Calculated properties

| Compound | Space group | Theory | Result |
|---|---|---|---|
| Ag₂InGaO₄ | P-6m2 | PET-MAD-S 1.6 (machine-learned potential) | elastic constant C44 9.54 GPa; ν (Hill average) 0.385 |
| InAl₄PSb₄ | I-4 | BEEF-vdW | hole effective mass mh* harmonically averaged over directions 0.187 m₀ |